Task: estimate the r2SCAN+U result for ferric sulfate (Fe₂(SO₄)₃) (space group P2₁/c, monoclinic).
Answer: valence band effective density of states Nv at room temperature 8.5e+20 cm⁻³, ΔE to next VB (same spin) 0.00 eV and energy spacing ΔE between the α- and β-spin valence-band tops 0.02 eV

Task: estimate the DFT (r2SCAN) result for Ta₂V₃Fe (space group R3̄m, rhombohedral).
Answer: bulk elastic modulus 208 GPa

Task: estimate the DFT (r2SCAN) result for Cu₂MnGaSe₄ (space group I4̄, tetragonal).
Answer: μ0M 0.26 T and P(EF) 100 %

Task: estimate the DFT (r2SCAN) result for Ca(NH2)2 (space group P21/c).
Answer: shear modulus of elasticity 14.6 GPa, Young's modulus 38.7 GPa, Poisson ratio 0.33, density 1.78 g cm⁻³, modulus of hydrostatic compression 36.6 GPa and universal anisotropy index A^U 4.1
As measured, Ca(NH2)2 (anatase type, I41/amd) has a density of 1.74 g/cm³ (pycnometry).

Q: What does DFT (r2SCAN) give for Ba2RhPtGa (space group P4/nmm)?
A: The heat of formation is -0.73 eV atom⁻¹.

Task: estimate the DFT (r2SCAN) result for SrNiGa₄ (space group Cmcm, orthorhombic).
Answer: mean Bader effective charge QB of Sr 1.28 e, mean Bader effective charge QB of Ni -0.68 e and mean Bader effective charge QB of Ga -0.15 e

Task: estimate the DFT (r2SCAN) result for Ca₄SiP₄ (space group P4₂/nmc, tetragonal).
Answer: electron effective mass m* 0.66 m_0

Task: estimate the DFT (r2SCAN) result for Li₃CuH₄ (space group Pmn2₁, orthorhombic).
Answer: energy spacing of the two uppermost valence bands 0.32 eV

Q: What does DFT (r2SCAN) give for La3Cu2In3 (space group P-62m)?
A: The calculated band-gap energy is 0.00 eV.

Task: estimate the DFT (r2SCAN) result for Pd₄Cu₃Te (space group Fmmm, orthorhombic).
Answer: mean Bader effective charge QB of Pd -0.26 e, mean Bader effective charge QB of Cu 0.24 e and mean Bader effective charge QB of Te 0.32 e

Q: What does DFT (r2SCAN) give for Sr₂Rh₃IrAs₄ (space group P4̄m2, tetragonal) (remark: metallic, and in good metals electrons carry most of the heat)?
A: The Pugh's ratio B/G is 2.74, the longitudinal speed of sound is 4.56 km/s, the S-wave velocity VS is 2.26 km/s, the Debye-averaged speed of sound is 2.54 km/s, the ΘD is 284 K and the minimum phonon thermal conductivity is 0.72 W/m-K.

Q: What does DFT (r2SCAN) give for Nd₃NiGa₁₀ (space group Pmmm, orthorhombic)?
A: The per-atom electron population of the occupied Ga(4p) states is 2.2 and the band center ε_4p − EF of occupied Ga states is -3.34 eV.